| crystal | symmetry | system | theory | remark | result |
|---|---|---|---|---|---|
| platinum (Pt) | Fm-3m, No. 225 | Ti_Pt at the 1/2⟨110⟩ edge dislocation, b = 1/2⟨110⟩, line direction ⟨112⟩, slip plane (111), defect spacing of 9.6 Å along the line | RPBE on PBEsol geometries | the same calculation in r2SCAN missed its lab check in other metals; only the best place tried, as it's hardly bound or is repelled | binding energy to the dislocation (positive if they attract) -0.05 eV |
| Zn adatom at a close-packed Ni(100) step | - | - | transition-state theory on RPBE | the same calculation in r2SCAN+rVV10 missed its lab check on barriers | rate per path of hopping on the terrace (25 °C) 1.6e+06 s⁻¹; rate per path of hopping on the terrace (100 °C) 3e+07 s⁻¹; rate per path of hopping on the terrace (250 °C) 8.6e+08 s⁻¹; rate per path of hopping on the terrace (400 °C) 5.5e+09 s⁻¹ |
| reaction Al(CH3CH(CH2)CH3)(dmap)* → Al(dmap)* + CH3CH(CH2)CH3* on Al/Cu-terminated η2-CuAl(001) (axes b < c < a) | - | dmap: 1-dimethylamino-2-propoxide | harmonic transition-state theory on r²SCAN+rVV10//rev-vdW-DF2 | the same calculation in rev-vdW-DF2 missed its lab check on barriers | log10 of the forward rate constant in s⁻¹ (200 °C) 4.0; log10 of the forward rate constant in s⁻¹ (300 °C) 5.5; log10 of the forward rate constant in s⁻¹ (400 °C) 6.7; log10 of the backward rate constant in s⁻¹ (300 °C, per site at unit coverages) 4.5 |
| amorphous Al2O3/amorphous SiO2 heterostructure | - | O atom (bonded to 2 Al at 1.71 to 1.76 Å with an angle of 128°; 3.6 Å from the defect's centre; 3.6 Å into the amorphous Al2O3 from the other interface) at an O vacancy (charge -2; 4.4 Å into the amorphous Al2O3 from the interface) in a stack | HSE06 ΔSCF | atoms' shifts narrowly missed their lab check; one small model of the interface; includes a wider rearrangement of the stack | core-level O 1s binding-energy shift (relative to the same atom without the defect) -2.47 eV |
| hydroxylated bixbyite In2O3(111), with 3.4 bridging OH per nm² | - | reaction OH* + AcOH → OAc* + H2O (surface group's replacement), 1.78 nm² cell | ωB97M-V//r²SCAN+rVV10 | not checked against measurements; a more strongly bound state lies off this path | adsorption energy before reaction (negative if bound) -0.74 eV |
| gaseous SiOBr2 | - | name: dibromooxosilicon | binary-encounter-Bethe (BEB) theory on G0W0 levels//ωB97X-D3(BJ) | not checked against measurements | electron-impact ionization rate coefficient (Maxwellian electrons, kT = 2 eV) 2.1e-16 m³/s; electron-impact ionization rate coefficient (Maxwellian electrons, kT = 3 eV) 2.1e-15 m³/s; electron-impact ionization rate coefficient (Maxwellian electrons, kT = 5 eV) 1.6e-14 m³/s; electron-impact ionization rate coefficient (Maxwellian electrons, kT = 10 eV) 8.5e-14 m³/s |
| a free-standing (-111) film of 6 cation layers cut from monoclinic (P21/c) Hf0.5Zr0.5O2 | - | Hf and Zr in alternate planes, bare, doped with 1 Ca for Hf and 1 O vacancy per 44 Å² cell, dopants in the second cation layer | one-shot HSE06 on r²SCAN+rVV10 orbitals and geometries | the same calculation in r2SCAN+rVV10 missed its lab check; includes a move of the O vacancy to the surface | segregation energy from the film's middle (negative if favorable) -0.897 eV per Ca |
| (111) face of bare rhodium | - | ordered monolayer of the phosphonic acid C11H25O3P (R-PO(OH)2 → RPO3H* + ½ H2, R = undecyl), 4.6 × 10¹⁴ molecules/cm², 2 per cell | r²SCAN+rVV10 on rev-vdW-DF2 geometries | this kind of calculation missed its lab check; such changes were mostly too negative | change in work function on coating -1.46 eV |